Simulation summary

Crystal	Symmetry	Case	Functional	Result
Cu2WS2Se2	-	isolated sheet, +0.8% biaxial strain in its plane	DFT (LDA)	electron effective mass 1.08 m_e
rock-salt TiN	Fm-3m	+1.5% biaxial strain in the (110) plane	DFT-PBE	density of states within about 0.2 eV of the Fermi level 0.440 states/eV per atom; mean Fermi velocity 6.775 10⁵ m/s; energy relative to the unstrained cell 7.472 meV/atom; mean in-plane stress, positive in tension 8.197 GPa
NaLiNb2O6	R3	-1% biaxial strain in the (10-10) plane	PET-OMAD-S (machine-learned potential)	energy relative to the unstrained cell 1.528 meV/atom; mean in-plane stress, positive in tension -2.198 GPa
SbMnO3	I4mm	-	HSEsol	magnetic moment 0.00 μB/atom